{"compound": "GaAs", "system": "gallium antisite on the arsenic site paired with an arsenic-site vacancy, charge 0, spin 1/2, about C1 symmetry, nucleus: Ga with 3 As at 2.43 to 2.51 Å and 1 Ga at 2.48 Å, 2.48 Å from the atom with the most spin", "method": "DFT-HSE06", "remark": "the isotropic part lacks core polarization", "gallium-69 hyperfine parameter along the principal axis of weakest coupling [MHz]": 447, "gallium-69 hyperfine parameter along the principal axis of second-strongest coupling [MHz]": 451, "⁶⁹Ga A-tensor eigenvalue of largest magnitude [MHz]": 566}
{"compound": "BN", "space_group": "F-43m", "system": "C on N's site next to S on N's site, in its lowest form at each charge", "method": "DFT-r2SCAN", "remark": "not checked against measurements", "relaxation volume in charge state 0 [Å3]": 11.1, "lowest (most negative or least positive) strain derivative of the formation energy among defect orientations, (001) biaxial tension, q = 0 [meV/%]": -426, "upper bound over defect orientations of the formation energy change per unit tensile biaxial strain in the (001) plane, defect charge 0 [meV/%]": -424, "strain derivative of the defect formation energy for uniaxial stress along [110] (tensile strain positive), charge state 0, minimum over defect orientations [meV/%]": -218, "dE_f/dε for uniaxial stress ∥ [110] (ε > 0 in tension, q = 0, max. over orientations) [meV/%]": -209}
{"compound": "beta-Ga2O3", "space_group": "C2/m", "system": "substitutional sulfur on the oxygen site paired with a gallium-site vacancy, charge -3, on the Ga site with 4 O at 1.84 to 1.87 Å, the Ga site with 4 O at 1.84 to 1.87 Å, the Ga site with 4 O at 1.84 to 1.87 Å and the O site with 3 Ga at 1.84 to 1.94 Å, atom: S with 2 Ga at 2.23 Å and 1 O at 2.88 Å, part of the defect", "method": "DFT-r2SCAN", "QTAIM atomic charge of S in the ground state [e]": -0.98}
{"compound": "tetragonal (P42/nmc) ZrO2 with Si on 3.12% of the cation sites and Ce on 3.12% of the cation sites", "system": "stress-free, one quasi-random Zr30SiCeO64 cell", "method": "DFT (LDA)", "remark": "the same calculation in r2SCAN+rVV10 missed its lab check", "E − E_Pca2_1 [meV per formula unit]": -43.6}
{"compound": "Mn at the coincidence interface of Mo(110) with N-terminated TiN(111)", "system": "one solute atom per 0.98 nm², matched at 14:13 surface cells, rotated by 0.8°, TiN strained by 0.2% and -2.7%", "method": "DFT-r2SCAN", "remark": "not checked against measurements; an idealized interface, with no sites tried inside the TiN", "minimum segregation energy over all sites, relative to a substitutional site in bulk Mo (negative if bound) [eV]": -0.33}
{"compound": "AlN (P63mc) with Se on 2.78% of the N sites (1.3×10²¹ cm⁻³)", "system": "periodic array of neutral dopants, at the undoped r2SCAN lattice, site symmetry m, no spin-orbit coupling", "method": "HSE06 on r2SCAN geometries", "remark": "not checked against measurements", "theoretical mean energy of the minority-spin in-gap impurity band above the valence band maximum [eV]": 0.07, "theoretical offset from the valence band maximum to the lower edge of the minority-spin in-gap dopant band [eV]": -0.16, "theoretical upper limit of the minority-spin band of impurity gap states above the valence-band maximum (VBM) [eV]": 0.23, "fractional occupancy of the in-gap impurity band in the minority-spin channel [%]": 100, "proportion of the impurity-induced minority-spin gap states residing on selenium [%]": 26, "fraction of the minority-spin in-gap impurity band localized on the nearest neighbors of Se [%]": 6}
{"compound": "protonolysis reaction Pt(CH3)I(CO)2(g) + HI(g) → PtI2(CO)2(g) + CH4(g)", "method": "CCSD(T)//ωB97X-D3(BJ)", "remark": "the same calculation in ωB97M-V missed its lab check on transition metals' reaction enthalpies", "H(products) − H(reactants) at 298 K [kJ mol⁻¹]": -119.0}
{"compound": "individual O atom on the (10-10) surface of Ru", "method": "DFT-PBEsol", "shortest interatomic distance to Ru at the top of the lowest hopping barrier [Å]": 1.91, "adatom z coordinate at the saddle point of the easiest hop, with the clean surface's topmost atom at z = 0 [Å]": 1.08, "Bader partial charge at the lowest-barrier hop's transition state [e]": -0.81, "Hirshfeld spin moment (absolute value) of the diffusing adatom at the top of the lowest hopping barrier [μ_B]": 0.00}